Relaxed structures from a DFT study of Cl on O's site next to Hf on Al's site in Al2O3 (R-3c)

They can include metastable forms and reference structures, such as a clean host or a free molecule. Learned potentials proposed many of the starting structures, and made any amorphous part.

A periodic cell (Al75ClHfO113, charge +2), relaxed in r2SCAN:
190
Lattice="4.7594 10.9914 -4.332 7.1392 -9.6175 -4.332 -11.8986 -1.3739 -4.332" pbc="T T T"
O -0.726 -1.48 -11.917
O 1.654 0.124 -11.921
O -0.917 1.377 -11.911
Al 0.009 0.031 -11.076
Al -0.013 -2.658 -10.64
Al -2.382 1.371 -10.57
Al 2.377 1.392 -10.592
O -1.945 -5.414 -9.792
O 1.035 -3.95 -9.8
O 3.172 -2.721 -9.826
O 0.731 -1.225 -9.764
O 3.311 0.041 -9.752
O 0.728 1.278 -9.754
O -1.659 5.382 -9.754
O -3.901 -4.081 -9.727
O -1.645 -2.896 -9.73
O -4.027 -1.261 -9.736
O 5.504 -1.249 -9.748
O -1.454 0 -9.744
O -4.029 1.258 -9.739
O 5.493 1.254 -9.733
O -1.655 2.859 -9.744
O 3.105 2.872 -9.745
O -3.849 4.121 -9.738
O 0.905 4.12 -9.749
Hf -0.133 -5.435 -9.192
Al -4.789 -5.502 -8.904
Al -2.377 -1.359 -8.9
Al 7.141 -1.39 -8.895
Al 2.372 -1.263 -8.92
Al -4.761 2.737 -8.918
Al 4.751 2.725 -8.881
Al -0.007 2.751 -8.908
Al -2.381 6.875 -8.93
Al 2.622 -3.839 -8.579
Al -4.769 -8.242 -8.43
Al -2.511 -4.062 -8.383
Al -4.759 -0.006 -8.415
Al -0.011 0.011 -8.424
Al 4.777 0.003 -8.414
Al 9.519 -0.007 -8.422
Al -2.37 4.122 -8.434
Al 2.361 4.116 -8.4
Al -4.746 8.271 -8.446
O -0.927 -9.619 -7.573
O -3.113 -8.348 -7.593
O -5.498 -6.761 -7.586
O -3.323 -5.492 -7.573
O -5.502 -4.231 -7.572
O -0.789 -4.226 -7.571
O 4.096 -4.198 -7.607
O -3.14 -2.603 -7.56
O 1.667 -2.603 -7.617
O 6.416 -2.63 -7.58
O -5.692 -1.368 -7.573
O -0.924 -1.379 -7.589
O 3.841 -1.365 -7.585
O 8.592 -1.367 -7.577
O -3.106 -0.107 -7.576
O 1.647 -0.093 -7.59
O 6.416 -0.108 -7.57
O -5.478 1.487 -7.584
O -0.729 1.485 -7.585
O 4.031 1.485 -7.574
O 8.807 1.467 -7.557
O 1.455 2.745 -7.578
O -3.293 2.75 -7.581
O -5.504 4.019 -7.552
O -0.731 4.007 -7.586
O 4.025 4.01 -7.575
O 8.791 3.993 -7.555
O -3.091 5.624 -7.611
O 1.645 5.606 -7.568
O -5.683 6.894 -7.628
O -0.912 6.868 -7.589
O -3.092 8.15 -7.61
O -0.721 -6.769 -7.549
Cl 1.644 -5.444 -7.53
O 6.214 2.74 -7.548
O -7.869 5.566 -7.504
Al 9.441 -2.743 -6.772
Al -7.127 1.336 -6.752
Al -4.728 5.536 -6.843
Al -7.139 -6.874 -6.739
Al -2.427 -6.882 -6.728
Al -4.789 -2.739 -6.724
Al -0.001 -2.734 -6.737
Al 4.783 -2.727 -6.721
Al -2.362 1.362 -6.745
Al 2.379 1.378 -6.738
Al 7.149 1.371 -6.725
Al 0.001 5.485 -6.745
Al 4.748 5.493 -6.734
Al -2.39 9.616 -6.736
Al 2.564 -7.127 -6.573
Al -4.776 -5.49 -6.25
Al -7.149 -1.382 -6.253
Al 2.39 -1.372 -6.259
Al -4.681 2.743 -6.29
Al 0.002 2.739 -6.264
Al -2.319 6.902 -6.298
Al 7.138 6.872 -6.251
Al 2.375 -9.723 -6.236
Al 4.784 -5.497 -6.244
Al -2.387 -1.374 -6.245
Al 7.113 -1.346 -6.247
Al 4.76 2.739 -6.239
Al 2.372 6.865 -6.246
Al -0.108 -5.542 -6.087
O 0.938 -6.902 -5.377
O 5.669 -6.895 -5.411
O 3.148 -5.671 -5.368
O -1.716 -5.609 -5.382
O 7.821 -5.623 -5.427
O -8.791 -4.004 -5.428
O -4.041 -4.006 -5.411
O 0.71 -4.037 -5.404
O 5.479 -4.009 -5.413
O -1.462 -2.755 -5.414
O 3.292 -2.768 -5.426
O -6.22 -2.746 -5.418
O -8.795 -1.472 -5.422
O -4.033 -1.485 -5.403
O 0.734 -1.504 -5.43
O 5.47 -1.481 -5.412
O -6.413 0.094 -5.396
O -1.641 0.101 -5.417
O 3.107 0.112 -5.419
O -8.586 1.404 -5.403
O -3.82 1.373 -5.406
O 0.923 1.367 -5.421
O 5.681 1.37 -5.402
O -6.313 2.542 -5.416
O -1.645 2.625 -5.419
O 3.109 2.641 -5.403
O 0.717 4.223 -5.427
O 5.481 4.232 -5.401
O -3.989 4.298 -5.449
O -1.454 5.5 -5.429
O 3.3 5.493 -5.403
O 0.726 6.753 -5.413
O 5.483 6.754 -5.404
O 3.12 8.335 -5.4
O 0.94 9.579 -5.404
O 3.129 -8.252 -5.336
Al 2.387 -4.139 -4.56
Al -9.526 0.007 -4.579
Al -4.746 -0.009 -4.568
Al 0.012 -0.015 -4.583
Al 4.754 0.001 -4.569
Al -2.343 4.107 -4.585
Al 2.357 4.124 -4.601
Al 4.778 8.258 -4.605
Al 4.79 -8.277 -4.536
Al -2.409 -4.103 -4.548
Al -0.005 -2.757 -4.083
Al -4.761 -2.749 -4.087
Al 4.749 -2.748 -4.08
Al -7.124 1.316 -4.051
Al -2.358 1.344 -4.101
Al 2.374 1.361 -4.1
Al -0.018 5.496 -4.106
Al 4.75 5.491 -4.106
Al 2.376 -6.879 -4.003
O 1.646 -2.871 -3.253
O -0.724 -1.275 -3.253
O 4.023 -1.263 -3.252
O 1.458 -0.009 -3.264
O -0.725 1.241 -3.255
O 1.631 2.842 -3.261
O -0.924 4.11 -3.256
O 1.622 5.369 -3.285
O 1.642 -5.387 -3.233
O -0.928 -4.13 -3.245
O 3.83 -4.13 -3.248
O -3.109 -2.861 -3.241
O -5.49 -1.277 -3.237
O -3.296 -0.014 -3.239
O -5.469 1.228 -3.212
O 4.02 1.261 -3.246
O -3.069 2.821 -3.223
O 3.846 4.138 -3.193
Al -2.361 -1.384 -2.406
Al 2.374 -1.378 -2.423
Al -0.035 2.718 -2.414
Al 2.282 4.043 -1.987
Al 0.005 -0.005 -1.933
O 0.927 -1.367 -1.101
O -1.639 -0.131 -1.077
O 0.729 1.484 -1.093

A periodic cell (Al75ClHfO113, charge +1, net moment 1 μB), relaxed in r2SCAN:
190
Lattice="4.7594 10.9914 -4.332 7.1392 -9.6175 -4.332 -11.8986 -1.3739 -4.332" pbc="T T T"
O -0.726 -1.468 -11.917
O 1.648 0.122 -11.91
O -0.939 1.383 -11.886
Al -0.004 0.004 -11.07
Al 0.008 -2.736 -10.584
Al -2.383 1.376 -10.569
Al 2.381 1.375 -10.583
O 3.102 -2.857 -9.753
O -4.015 -1.273 -9.754
O 0.727 -1.254 -9.752
O 5.498 -1.262 -9.757
O 3.304 -0.006 -9.764
O 5.492 1.254 -9.768
O -1.624 -5.324 -9.7
O -3.827 -4.121 -9.737
O 0.927 -4.116 -9.74
O -1.646 -2.841 -9.744
O -1.458 0.005 -9.741
O -4.032 1.258 -9.742
O 0.732 1.273 -9.736
O -1.656 2.858 -9.745
O 3.105 2.864 -9.735
O -3.833 4.116 -9.739
O 0.924 4.128 -9.735
O -1.656 5.389 -9.741
Al -4.769 -5.483 -8.886
Al 0.029 -5.482 -8.878
Al -2.375 -1.371 -8.906
Al 2.381 -1.376 -8.93
Al 7.148 -1.378 -8.914
Al -4.757 2.743 -8.898
Al 4.758 2.724 -8.934
Al -0.012 2.759 -8.912
Al -2.374 6.875 -8.902
Al 4.777 -0.03 -8.45
Al -2.377 -4.105 -8.4
Al 2.376 -4.121 -8.423
Al -4.745 0.004 -8.424
Al -0.007 -0.005 -8.431
Al 9.527 0.004 -8.431
Al -2.391 4.125 -8.42
Al 2.38 4.139 -8.418
Al -4.756 8.254 -8.414
Al -4.761 -8.236 -8.342
O -0.929 -9.609 -7.583
O -3.107 -8.348 -7.562
O -5.494 -6.753 -7.551
O -0.732 -6.75 -7.57
O -3.3 -5.491 -7.571
O 1.456 -5.493 -7.569
O -5.49 -4.235 -7.576
O -0.728 -4.227 -7.564
O 4.01 -4.227 -7.566
O -3.109 -2.632 -7.576
O 1.641 -2.645 -7.588
O 6.415 -2.64 -7.576
O -5.662 -1.383 -7.591
O -0.924 -1.37 -7.584
O 3.845 -1.403 -7.613
O 8.605 -1.372 -7.589
O -3.109 -0.112 -7.583
O 1.657 -0.136 -7.612
O 6.419 -0.125 -7.589
O -5.487 1.484 -7.583
O -0.733 1.479 -7.579
O 4.055 1.461 -7.644
O 8.792 1.478 -7.577
O -3.302 2.743 -7.576
O 6.225 2.734 -7.587
O 1.467 2.758 -7.555
O -5.45 4.023 -7.568
O -0.746 4.002 -7.604
O 8.764 4.003 -7.558
O -7.851 5.642 -7.561
O -3.107 5.616 -7.581
O 1.651 5.618 -7.566
O -5.672 6.888 -7.569
O -0.923 6.876 -7.581
O -3.107 8.141 -7.586
O -7.969 2.836 -7.499
O 4.008 4.021 -7.514
Al 2.401 1.328 -6.849
Al -2.381 9.624 -6.755
Al -7.145 -6.879 -6.726
Al -2.378 -6.858 -6.725
Al 2.359 -6.882 -6.735
Al -4.757 -2.752 -6.735
Al -0.013 -2.745 -6.741
Al 4.768 -2.744 -6.742
Al 9.53 -2.708 -6.732
Al 7.162 1.346 -6.743
Al -7.127 1.38 -6.734
Al -2.398 1.367 -6.743
Al -4.746 5.513 -6.732
Al -0.032 5.496 -6.748
Al 4.791 5.558 -6.745
Al 2.375 -9.622 -6.264
Al -7.143 -1.38 -6.261
Al -2.389 -1.374 -6.261
Al 2.377 -1.449 -6.295
Al 7.158 -1.386 -6.264
Al -0.046 2.706 -6.277
Al 4.845 2.71 -6.309
Al -2.388 6.881 -6.255
Al 2.373 6.944 -6.289
Al -4.766 -5.492 -6.241
Al -0.003 -5.488 -6.243
Al 4.67 -5.442 -6.241
Al -4.759 2.756 -6.246
Al 7.178 6.878 -6.246
Al -9.483 2.868 -6.12
O 3.193 -0.038 -5.481
O 0.948 1.304 -5.453
O 3.219 2.387 -5.501
O 3.087 -8.135 -5.408
O 0.901 -6.873 -5.4
O -1.651 -5.606 -5.403
O 3.067 -5.606 -5.402
O 7.838 -5.608 -5.375
O -8.773 -3.992 -5.416
O -4.029 -4.008 -5.41
O 0.728 -4.007 -5.414
O 5.48 -4.013 -5.401
O 3.307 -2.776 -5.417
O -6.217 -2.745 -5.419
O -1.464 -2.737 -5.425
O -8.803 -1.465 -5.427
O -4.037 -1.483 -5.419
O 0.728 -1.494 -5.429
O 5.519 -1.517 -5.422
O -6.427 0.114 -5.428
O -1.666 0.108 -5.418
O 5.719 1.345 -5.434
O -8.604 1.402 -5.394
O -3.855 1.367 -5.416
O -6.398 2.639 -5.389
O -1.673 2.618 -5.406
O -4.033 4.236 -5.404
O 0.528 4.236 -5.45
O 5.47 4.232 -5.402
O -1.505 5.524 -5.393
O 3.464 5.777 -5.434
O 0.74 6.747 -5.407
O 5.58 6.804 -5.39
O 3.117 8.404 -5.425
O 0.918 9.618 -5.42
O 5.567 -6.831 -5.338
Hf 2.502 4.122 -4.832
Al -2.372 -4.109 -4.583
Al 2.363 -4.12 -4.56
Al 4.855 -0.052 -4.588
Al -9.537 0.006 -4.562
Al -4.779 -0.006 -4.58
Al -0.031 -0.023 -4.584
Al -2.394 4.121 -4.571
Al 4.77 8.263 -4.573
Al 4.716 -8.256 -4.536
Al 2.505 1.037 -4.255
Al 2.369 -6.867 -4.086
Al 4.755 -2.768 -4.085
Al -4.762 -2.744 -4.094
Al 0.007 -2.738 -4.102
Al -7.143 1.384 -4.081
Al -2.421 1.368 -4.101
Al -0.037 5.496 -4.074
Al 4.835 5.568 -4.059
O -0.913 -4.093 -3.288
O 1.658 -2.865 -3.253
O -3.111 -2.841 -3.253
O -5.496 -1.262 -3.263
O -0.736 -1.259 -3.254
O 4.04 -1.273 -3.251
O 1.456 -0.072 -3.277
O -3.323 0.001 -3.252
O 4.054 1.231 -3.283
O 1.655 -5.384 -3.242
O 3.839 -4.131 -3.24
O -0.794 1.239 -3.221
O -5.5 1.259 -3.247
Cl 1.588 2.674 -3.192
O -3.131 2.859 -3.239
O -0.973 4.122 -3.211
O 1.638 5.389 -3.2
Al 2.386 -1.402 -2.393
Al -2.388 -1.348 -2.411
Al -0.316 2.713 -2.248
Al -0.016 -0.022 -1.912
O 0.928 -1.366 -1.081
O -1.668 -0.09 -1.078
O 0.651 1.474 -1.027
